Compound  System  Functional  Remark  C_Q(⁶⁷Zn) [MHz]  EFG asymmetry parameter η
underdense amorphous InGaZnO4 of density 5.24 g/cm³  Zn atom (neighbours O at 1.90, 1.98 and 2.06 Å; H at 1.62 Å; nearest metal Zn at 2.77 Å; 1.62 Å from the defect) at an O vacancy holding two H (charge 0; as two H on metals; the missing O was bonded to 2 In and 2 Zn; nearest metals In at 1.9 Å, In at 2.2 Å, Zn at 2.3 Å, Zn at 2.3 Å and Ga at 3.4 Å)  r²SCAN  such values missed their lab check; a learned potential made the glass; the sign means little, as η is near 1  24.8  0.90